Simulation summary

Q: What does PBEsol on r2SCAN geometries give for Hf impurity in molybdenum disilicide (MoSi₂) in I4/mmm (chemical-potential range limited by precipitation of the pure elements or by vacancies forming spontaneously, without other compounds as competing phases) (remark: the same calculation in r2SCAN missed its lab check; may not be converged with the cell's size; this route is in doubt)?
A: The equilibrium activation energy of diffusion by Mo vacancies, from its most stable site (Mo-rich) is 9.79 eV and the equilibrium activation energy of diffusion by Mo vacancies, from its most stable site (Si-rich) is 7.97 eV.

Q: What does a mean-field microkinetic model on rev-vdW-DF2 (worse than guessing on published processes) give for ABC-type thermal ALD of Pt on Pt(111) (A = Pt(CH₃)₂(CO)₂, B = O₂, C = CH₃OH) (doses: 10 Pa for 2 s then 100 Pa for 10 s then 100 Pa for 10 s, with 5 s purges) (remark: this model missed its lab check; the model has no sink for the precursor's carbon, so any that stays limits growth; saturation is unsure, as dense layers rebuild the surface; self-limited growth)?
A: The net Pt growth per cycle (300 °C) is 5.9 atoms/nm² and the net Pt growth per cycle (400 °C) is 5.0 atoms/nm².

Q: What does r2SCAN on r2SCAN+rVV10 geometries give for a free-standing (001) slab of tetragonal (P42/nmc) ZrO₂ with 6 cation layers (Miller indices referred to a 3.6 × 3.6 × 5.2 Å cell, 2 HF adsorbed per 26 Å² surface cell on each side) (remark: not checked against measurements; the bare film is only metastable; it may have no barrier to the lower form; only metastable)?
A: The energy change from the bare film (per HF taken up, negative if favorable) is -1.617 eV.

Task: estimate the r2SCAN+rVV10 result for the ligand transfer F* + HBr → Br* + HF, which hands Br to a top Al atom (originally bonded to 4 F and 2 O) on amorphous AlOF (simulation cell with a 1.39 nm² cross-section parallel to the surface) (remark: one site of one small amorphous model; the starting site has a lower form).
Answer: Br-Al distance at the transition state (a bond that the reaction forms) 2.61 Å, H-F distance at the transition state (a bond that the reaction forms) 1.02 Å, H-Br distance at the transition state (a bond that the reaction breaks) 1.86 Å, F-Al distance at the transition state (a bond that the reaction breaks) 3.54 Å and lower bound on the transition state's imaginary frequency 44 cm-1

Task: estimate the TASK result for an As vacancy near the interface of Al₂O₃ on As-terminated GaAs(001) (0.7 Å into the GaAs from interface 1, the upper As-terminated (001) face of GaAs against Al₂O₃, site bonded to 2 Al + 2 Ga) (remark: one site in one model; includes a wider rearrangement of the stack; the defect moves or rebonds away from this site; the carrier is trapped on other atoms nearby; the same calculation in HSE06 missed its lab check).
Answer: transition level above valence band of GaAs (-1/-2) 1.48 eV

Task: estimate the HSE06-D3(BJ)//r2SCAN+rVV10 result for the etch step (*Ge)(*GeH)2GeH + N2O(g) → (*GeH)2GeH-O-*Ge + N2(g) (N2O inserting O into the Ge-Ge back bond) on Ge(110) with a single hydrogen atom chemisorbed on each first-layer germanium atom (computational cell spanning 1.36 nm² in the surface plane) (remark: its k-points omit Γ, so the gap may be too wide).
Answer: lowest unoccupied level of the slab (after the step, with any gaseous product gone, relative to vacuum) -2.66 eV

Q: What does DFT-r2SCAN give for the C54 TiSi₂(001)/wurtzite AlN(0001̄) (N-terminated) coincidence interface with Al at a substitutional Si site (substituting on the most compressed Si site, one solute atom per 0.79 nm², matched at 4:9 surface cells, rotated by 0.1°, AlN strained by 2.5% and 1.9%, with a the shortest axis and c the longest) (remark: not checked against measurements; an idealized interface, with no sites tried inside the AlN)?
A: The segregation energy from a substitutional site in bulk TiSi2 (negative if bound) is 0.20 eV.

Task: estimate the DFT-PBEsol result for the band of the symmetric Ru-C stretch of CH2 bonded to C and three Ru (mixed with the skeletal bend at Ru bonded to C and 9 Ru; one mode per cell) at the reacting site before the step Et* → CH2=CH2* + H* (earlier: Et is adsorbed alone) on clean (0001) surface of ruthenium (cell covering 1.0 square nanometres) (remark: such values missed their lab check in r2SCAN+rVV10).
Answer: harmonic wavenumber 379 cm-1

Task: estimate the optB86b-vdW on r2SCAN geometries result for Cd migration by the vacancy mechanism in Re in P63/mmc (on Re's site, paired with a vacancy of Re) (remark: not checked against measurements).
Answer: migration barrier (within the (001) plane) 1.81 eV, upper bound on the migration barrier (in all three dimensions) 1.96 eV, top of the highest hop in which the guest moves (above the lowest guest-vacancy pair) 1.13 eV and solute-vacancy binding energy (positive if they attract) 0.37 eV

Task: estimate the r2SCAN+rVV10//rev-vdW-DF2 result for CH₃CH₂I* → C₂H₅* + I* on Mo(110) already carrying 2.7 × 10¹⁴ CH₂CHCH₂/cm² (1.12 nm² of surface per periodic cell) (remark: not checked against measurements).
Answer: reaction energy (each species adsorbed separately) -2.25 eV

Task: estimate the DD-r2SCAN result for interstitial O in HfZrO4 in Pc (net spin 0 μB at charge +2 and 1 μB at charge +1, in a metastable form at charge +1) (remark: one charge is never the lowest (negative U); the carrier changes its orbital on the way; the host also self-traps holes; from an extrapolated curve; such barriers missed their lab check, and real ones can be far lower).
Answer: Marcus capture barrier (hole capture at charge +1) 0.20 eV

Q: What does r2SCAN ΔSCF on r2SCAN+rVV10 geometries give for a surface Si atom (bonded to 3 Co and 2 Si, and to I and Ti of the adsorbate; level with the adsorbate-free surface's top heavy atom; one of 2 alike) beside intact adsorbed TiI4 on (111)-oriented CoSi₂ with a bare surface ending in the atomic planes Si, Co, Si (surface coverage 0.91 nm⁻²) (remark: its lab check passed, but had no case like this; partly dissociated, with a bond stretched by over 18%; at best metastable, as a reacted form is lower)?
A: The core-level Si 2p3/2 binding energy (from the Fermi level, calibrated to one measured line) is 99.12 eV, the core-level Si 2p3/2 binding-energy shift (relative to the substrate's own line) is -0.27 eV, the initial-state part of the Si 2p3/2 shift (relative to the substrate's own line) is -0.12 eV and the final-state (screening) part of the Si 2p3/2 shift (relative to the substrate's own line) is -0.15 eV.

Task: estimate the optB88-vdW//rev-vdW-DF2 result for CH₂NH* → CH₂* + NH* on the Al/Cu-terminated η2-CuAl(001) surface, indexed with b < c < a (remark: the same calculation in rev-vdW-DF2 missed its lab check).
Answer: activation barrier from the adsorbed reactant 1.60 eV and energy of the transition state relative to the gas-phase reactant -0.70 eV

Q: What does DFT-HSE06 give for a substitutional beryllium impurity at the gallium site neighboring a vacancy on the antimony sublattice in zinc-blende gallium antimonide in F4̄3m (lowest-energy structure taken separately for each charge) (remark: not checked against measurements)?
A: The transition level above valence band (+2/0) is 0.11 eV, the pressure coefficient of the transition level's height above the valence band (+2/0) is -131 meV/GPa and the pressure coefficient of the transition level's depth below the conduction band (+2/0) is 284 meV/GPa.

Task: estimate the detailed balance with unit sticking on optB88-vdW//rev-vdW-DF2 result for Hacac adsorbed on Ir(100) (Hacac: acetylacetone (enol)) (remark: the same calculation in rev-vdW-DF2 missed its lab check on binding energies).
Answer: log10 of the desorption rate constant in s⁻¹ (200 °C) -2.9, log10 of the desorption rate constant in s⁻¹ (300 °C) 1.1 and log10 of the desorption rate constant in s⁻¹ (400 °C) 3.9

Q: What does transition-state theory with Eckart tunneling on CCSD(T)//ωB97X-D3(BJ) give for the reaction Ti(CH₃)Cl₃(g) + SiH₂Cl₂(g) → Ti(SiHCl₂)(CH₃)Cl₂(g) + HCl(g) (remark: not checked against measurements; its basis overbinds saddles with such heavy atoms, so the barrier is probably too low)?
A: The log10 of the rate constant in cm³ molecule⁻¹ s⁻¹ (100 °C, high-pressure limit) is -41.9, the log10 of the rate constant in cm³ molecule⁻¹ s⁻¹ (200 °C, high-pressure limit) is -36.3, the log10 of the rate constant in cm³ molecule⁻¹ s⁻¹ (300 °C, high-pressure limit) is -32.6 and the log10 of the rate constant in cm³ molecule⁻¹ s⁻¹ (400 °C, high-pressure limit) is -29.9.

Task: estimate the r2SCAN+rVV10 result for the band of the antisymmetric deformation of SiH3 bonded to Si (2 modes per cell) at the reacting site after the step SiH3CH3(g) → SiH3* + CH3* (at the two atoms of one dimer (bare Si and bare Si)) on otherwise H-passivated Si(001)-(2×1) surface (cell covering 2.4 square nanometres) (remark: the product may have lower forms).
Answer: harmonic wavenumber (intensity-weighted mean) 937 cm-1 and harmonic wavenumber with D in place of H 671 cm-1

Task: estimate the ωB97M-V//ωB97X-D3(BJ) result for the gas-phase protolysis Ru(acac)2(CO)2 + H2O2 → Ru(acac)(OOH)(CO)2 + Hacac (Hacac: acetylacetone (enol), acac: acetylacetonate) (remark: this method missed its lab check on activation energies; the saddle lies below the separated products; part of the path wasn't followed, so the barrier may be higher).
Answer: activation enthalpy at 298 K (from separated reactants, singlet path) 23.4 kJ/mol

Task: estimate the DFT-r2SCAN result for copper(I) iodide (CuI) in F4̄3m ((111)[1̄1̄2] shear loading, all other σ_ij = 0).
Answer: strain normal to the plane (at 21% shear strain) 0.6 %, strain normal to the plane (at 24.5% shear strain) 1.0 %, strain normal to the plane (at 28% shear strain) 1.6 %, strain normal to the plane (at 29.8% shear strain) 2.0 % and strain normal to the plane (at 31.5% shear strain) 2.6 %

Q: What does transition-state theory with Eckart tunneling on ωB97M-V//ωB97X-D3(BJ) give for the gas-phase proton-transfer reaction Ta(CH₃)₃Cl₂ + HCOOH → Ta(HCOO)(CH₃)₃Cl + HCl (remark: this method missed its lab check on rates)?
A: The log10 of the reaction probability per collision (100 °C, high-pressure limit) is -6.0, the log10 of the reaction probability per collision (200 °C, high-pressure limit) is -5.9, the log10 of the reaction probability per collision (300 °C, high-pressure limit) is -5.8 and the log10 of the reaction probability per collision (400 °C, high-pressure limit) is -5.7.

Q: What does ωB97M-V without VV10//ωB97X-D3(BJ) give for gaseous WOCl4(py) (name: tetrachlorooxo(pyridine)tungsten) (remark: not checked against measurements)?
A: The mean static electronic polarizability is 25.0 Å³.

Task: estimate the DD-PBE0 on HSE06 geometries result for a substitutional rhenium impurity at the silicon site in beta-silicon nitride in P6₃/m (charge +2, spin 1/2, about Cs symmetry, nucleus: Si with 4 N at 1.70 to 1.78 Å, 3.03 Å from the atom with the most spin, mean of 2 alike).
Answer: net spin on the atom (in its Voronoi cell) 0.010 electrons

Task: estimate the HSE06 on r2SCAN geometries result for the metal atom (of those within 4 Å) whose 1s level changes most at an O vacancy (charge +2) in amorphous In-Ga-Zn oxide (In:Ga:Zn = 4:1:1) (remark: such values missed their lab check, which had only other elements; a learned potential made the glass; most sites include a lasting rearrangement of the glass).
Answer: size of the quadrupole coupling C_Q of ¹¹⁵In (mean over 22 sites where that is In) 256 MHz, size of the quadrupole coupling C_Q of ¹¹⁵In (lowest of 22 sites where that is In) 99 MHz, size of the quadrupole coupling C_Q of ¹¹⁵In (highest of 22 sites where that is In) 413 MHz and scatter (1σ) of the size of the quadrupole coupling C_Q of ¹¹⁵In (over 22 sites where that is In) 82 MHz

Q: What does PBEsol ΔSCF on HSE06 geometries give for a Zr atom (bonded to 6 O at 1.96 to 2.35 Å; 2.0 Å from the defect's centre; 0.3 Å into the amorphous SiO2 from the SiO2/Hf0.5Zr0.5O2 interface nearest the channel's lower face) at an O vacancy (charge 0; 0.1 Å into the amorphous SiO2 from the SiO2/Hf0.5Zr0.5O2 interface nearest the channel's lower face) in a stack of Hf0.5Zr0.5O2/SiO2 on Si(001) (remark: atoms' shifts narrowly missed their lab check; one small model of the interface; a final state kept from drawing electrons into an empty level; includes this model's interface dipole)?
A: The core-level Zr 3d binding-energy shift (relative to the mean line inside the amorphous Hf0.5Zr0.5O2 without the defect) is -0.79 eV, the initial-state part of the Zr 3d shift (relative to the mean line inside the amorphous Hf0.5Zr0.5O2 without the defect) is -0.46 eV and the final-state (screening) part of the Zr 3d shift (relative to the mean line inside the amorphous Hf0.5Zr0.5O2 without the defect) is -0.33 eV.

Task: estimate the DFT-r2SCAN result for Ge (Fd-3m) with V on 0.781% of the Ge sites (3.4×10²⁰ cm⁻³) (periodic array of neutral dopants, at the undoped r2SCAN lattice).
Answer: mean linear lattice strain if the cell were freed 0.047 % and linear lattice strain per dopant density 1.37 Å³

Q: What does RPBE//rev-vdW-DF2 give for the reaction Ni(CH2CHCH2)2* → Ni(CH2CHCH2)(CH2CHCH)* + H* on Al-terminated Ni2Al3(10-11) (remark: this method puts whole depositions too far uphill)?
A: The reaction energy (each species adsorbed separately) is -0.67 eV.

Task: estimate the PBEsol ΔSCF on r2SCAN+rVV10 geometries result for an N atom (bonded to 2 N, and to W of the surface) of intact adsorbed benzotriazole on clean (110) surface of tungsten (surface coverage 0.88 nm⁻²) (remark: its lab check passed, but had no case like this).
Answer: core-level N 1s binding energy (from the Fermi level, calibrated to one measured line) 399.31 eV

Task: estimate the rev-vdW-DF2 result for a bilayer of GaSe-type Ga2SSe (S-Ga-Ga-Se from the bottom) on H-MoTe2 in AbA BccB stacking (stacking written from the bottom layer up, anion sites capitalized, lattice mismatch fully accommodated by strain) (remark: not checked against measurements).
Answer: electrostatic potential step (vacuum above minus below) 214.8 mV, interlayer shear mode of rigid layers 16.1 cm-1 and interlayer breathing mode of rigid layers 26.0 cm-1

Q: What does rev-vdW-DF2 give for gaseous Os3(CO)9Se2 (from the crystal structure (P1̄, Z = 2, primitive cell))?
A: The dipole moment is 0.82 D, the lowest harmonic wavenumber is 16 cm-1, the mean Os-C bond length is 1.911 Å, the mean Os-Se bond length is 2.556 Å and the mean bridged Os-Os distance is 2.862 Å.

Task: estimate the DFT-HSE06 result for a substitutional boron impurity at the gallium site neighboring a substitutional indium impurity at the gallium site in alpha-gallium nitride (charge +1, spin 1/2, about C1 symmetry, nucleus: N with 4 Ga at 1.95 Å, 2.98 Å from the atom with the most spin).
Answer: net p spin on the atom (in its PAW sphere) 0.032 electrons

Task: estimate the r2SCAN + Kubo-Greenwood on PBEsol geometries result for vacancies created by randomly removing Si atoms in dinickel silicide (Ni₂Si) in Pnma (defect site fraction 12.0/100 overall, 36% on Si sites, FM initial guess, static ions, mean over x, y and z) (remark: the lattice partly rebuilt itself on relaxing; not fully relaxed; this functional tends to overestimate metals' moments).
Answer: residual resistivity of one spin channel alone (spin parallel to the starting moments) 200 μΩ cm and residual resistivity of one spin channel alone (spin antiparallel to the starting moments) 220 μΩ cm

Task: estimate the PBEsol + Landauer transport result for Ag at the grain boundary of a Σ7 (321)[1̄11] symmetric tilt bicrystal of fcc Rh (occupying Rh lattice sites, 3.7 solutes per nm²) (remark: the same calculation in r2SCAN missed its lab check on pure metals' clean boundaries; the solute changed the boundary's structure; may not be converged).
Answer: specific resistance added to the clean boundary's -0.004 fΩ m², specific resistance 0.503 fΩ m², mean electron reflection probability 53.5 % and Landauer conductance per area 1.065 ×10¹⁵ S/m²